First-principles data

SnCdSeTe, freestanding sheet; rev-vdW-DF2 (remark: doubtful); work function: 4.63 eV